DFT results

According to r2SCAN meta-GGA, TiHfCN [P4/mmm, no. 123] (ε_biax = +1.5% in the (001) plane) has a N(E) within ~0.2 eV of EF of 0.284 states/eV per atom and a mean Fermi speed of 6.943 10⁵ m/s.
At the DFT (PBE) level, PbCdTe2 [R-3m] (+2.4% uniaxial strain along [0001]) shows a N(E) within ~0.2 eV of EF of 0.088 states/eV per atom.
At the rev-vdW-DF2 level, HfSnSe₂Te₂ [Pm, no. 6] (ε_biax = +2.4% in the (100) plane) shows a N(E) within ~0.2 eV of EF of 0.390 states/eV per atom and an avg. in-plane stress (+ = tension) of 1.500 GPa.
According to DFT (PBEsol), Ti₂VMoN₂ [Imm2, no. 44] ([010] axis strained uniaxially by +1%) has a N(E) within ~0.2 eV of EF of 0.721 states/eV per atom, an elastic strain energy of 1.269 meV per atom and a tension-positive uniaxial stress of 3.733 GPa.
According to r2SCAN meta-GGA, Cu₂CoSn [Fm3̄m, no. 225] (P = 2 GPa) (remark: doubtful: the run may have ended in a false, metastable or unconverged electronic or spin state) has a N(E) within ~0.2 eV of EF of 0.891 states/eV per atom, a mean Fermi speed of 3.158 10⁵ m/s, a spin polarisation near the Fermi level of -68.59 % and a highest spin moment of any atom of 1.476 μB.
At the LDA (VWN) level, zirconium silicon telluride (ZrSiTe) [P4/nmm, no. 129] (with the lattice vectors of ZrSiSe) shows a N(E) within ~0.2 eV of EF of 0.274 states/eV per atom.
According to PBE+D3(BJ), NiAs-type molybdenum mononitride (remark: doubtful: the k-mesh, or the interpolation on it, may be too coarse) has a N(E) within ~0.2 eV of EF of 0.474 states/eV per atom.
At the DFT (PBEsol) level, NbW₂VSi₅ [Cm, no. 8] shows a N(E) within ~0.2 eV of EF of 0.325 states/eV per atom.
According to DFT (PBEsol), LiLaGeP₂ [Pmmm, no. 47] (remark: doubtful) has a N(E) within ~0.2 eV of EF of 0.290 states/eV per atom.
At the DFT-LDA level, Fe₂CoPd [P4/mmm, no. 123] (with the lattice vectors of Fe₂CoNi) shows a N(E) within ~0.2 eV of EF of 1.175 states/eV per atom, a mean Fermi speed of 3.053 10⁵ m/s and a highest spin moment of any atom of 2.325 μB.
At the DFT-LDA level, Hg₂TeS [Fmmm, no. 69] shows a N(E) within ~0.2 eV of EF of 0.495 states/eV per atom.
At the DFT-LDA level, NiCu₂Sn [P6̄m2, no. 187] (with the lattice vectors of AgCu₂Sn) shows a N(E) within ~0.2 eV of EF of 0.630 states/eV per atom and a mean Fermi speed of 5.397 10⁵ m/s.
According to DFT (PBE), ScTi₃N₄ [Pm3̄m, no. 221] (ε_biax = -2% in the (001) plane) has a N(E) within ~0.2 eV of EF of 0.368 states/eV per atom, an elastic strain energy of 16.66 meV per atom and an avg. in-plane stress (+ = tension) of -13.64 GPa.
According to PBE+D4, In2SbBr [P-6m2] (at 4 GPa) has a N(E) within ~0.2 eV of EF of 0.371 states/eV per atom.
At the PBE+D3(BJ) level, TaWS₂Se₂ [P6̄m2, no. 187] shows a N(E) within ~0.2 eV of EF of 0.450 states/eV per atom.
At the r2SCAN meta-GGA level, Hf2TiNiSi4 [Pm] (+5.4% shear strain between [100] and [010]) shows a N(E) within ~0.2 eV of EF of 0.519 states/eV per atom, an elastic strain energy of 12.51 meV per atom and a shearing stress (τ) of 4.719 GPa.
At the DFT (PBEsol) level, Si₅C₄Sn [R3m, no. 160] (P = 20 GPa) shows a N(E) within ~0.2 eV of EF of 0.261 states/eV per atom.
At the DFT (PBEsol) level, Li₂AgSn [F4̄3m, no. 216] shows a N(E) within ~0.2 eV of EF of 0.260 states/eV per atom, a mean Fermi speed of 10.22 10⁵ m/s, a ħω_p (directional average) of 6.593 eV and a product of resistivity and electron mean free path, averaged over directions of 11.92 10⁻¹⁶ Ω m².
According to DFT (PBEsol), Ta₂Ru₂IrCo₃ [C2/m, no. 12] (ε_biax = -0.75% in the (001) plane) has a N(E) within ~0.2 eV of EF of 0.966 states/eV per atom, an elastic strain energy of 3.062 meV per atom and an avg. in-plane stress (+ = tension) of -4.932 GPa.
According to r2SCAN meta-GGA, CaZrPd₄P₄ [C2/m, no. 12] (ε_biax = -0.5% in the (100) plane) has a N(E) within ~0.2 eV of EF of 0.308 states/eV per atom, an elastic strain energy of 0.375 meV per atom and an avg. in-plane stress (+ = tension) of -0.690 GPa.
According to DFT-LDA, VReS2Te2 [P-6m2] (+2% biaxial strain in the (0001) plane) has a N(E) within ~0.2 eV of EF of 0.629 states/eV per atom.
According to DFT (PBEsol), NbTiN₂ [P4/mmm, no. 123] has a N(E) within ~0.2 eV of EF of 0.441 states/eV per atom and a mean Fermi speed of 8.042 10⁵ m/s.
According to rSCAN, Ti₄Al₂CN [P3̄m1, no. 164] has a N(E) within ~0.2 eV of EF of 0.444 states/eV per atom.
According to r2SCAN meta-GGA, Y₂RhZn [P4/mmm, no. 123] (remark: doubtful) has a N(E) within ~0.2 eV of EF of 0.655 states/eV per atom and a mean Fermi speed of 4.589 10⁵ m/s.
At the rev-vdW-DF2 level, CuAgB2C2 [P-3m1] shows a N(E) within ~0.2 eV of EF of 0.169 states/eV per atom.
At the revPBE level, WMoN₂ [P3̄m1, no. 164] shows a N(E) within ~0.2 eV of EF of 0.432 states/eV per atom and a mean Fermi speed of 7.422 10⁵ m/s.
According to DFT (PBEsol), TiVSi4 [Amm2] (on the lattice of TiNbSi4) has a N(E) within ~0.2 eV of EF of 0.589 states/eV per atom.
At the DFT-LDA level, PtCu₅ [C2/m, no. 12] ([001] axis strained uniaxially by +0.5%) shows a N(E) within ~0.2 eV of EF of 0.316 states/eV per atom.
According to r2SCAN meta-GGA, BaPbNb₂O₆ [Fm3̄m, no. 225] has a N(E) within ~0.2 eV of EF of 0.327 states/eV per atom, a polycrystalline shear modulus in the Voigt-Reuss-Hill approximation of 67.73 GPa, a VRH Young's modulus of 181.6 GPa, an elastic stiffness constant C11 of 338.3 GPa, an elastic stiffness constant C12 of 115.5 GPa and an elastic stiffness constant C44 of 47.97 GPa.
At the DFT-LDA level, TaNb3 [Fm-3m] (-1% biaxial strain in the (001) plane) shows a N(E) within ~0.2 eV of EF of 1.440 states/eV per atom and a mean Fermi speed of 5.360 10⁵ m/s.
According to DFT (PBE), MnFeNi [P3m1, no. 156] ([0001] axis strained uniaxially by -1.5%) has a N(E) within ~0.2 eV of EF of 1.256 states/eV per atom, a mean Fermi speed of 2.832 10⁵ m/s, an elastic strain energy of 4.232 meV per atom and a tension-positive uniaxial stress of -8.271 GPa.
At the DFT (PBE) level, Au2VCS [P-6m2] shows a N(E) within ~0.2 eV of EF of 0.806 states/eV per atom.